DFT results

amorphous InGaZnO4, O atom (bonded to 1 In, 1 Ga and 1 Zn; 2.80 Å from the defect) at an O vacancy holding one H (charge -1; as H on metal; the missing O was bonded to 3 In and 1 Zn; nearest metals Zn at 1.5 Å, Zn at 1.7 Å, Zn at 1.8 Å, Zn at 2.4 Å and Zn at 3.2 Å) / r2SCAN (remark: not checked against measurements; a learned potential made the glass; metals trap two of the electrons, and in HSE06 such forms are almost never as stable as charge +1; includes a lasting rearrangement of the glass; without the cell's charged background, about 0.2 eV higher per unit of positive charge; with the core hole its sign may differ) / initial-state O 1s binding-energy shift (relative to its element's mean in the defect-free film) 0.04 eV / initial-state O 1s binding-energy shift (relative to the same atom without the defect) -0.01 eV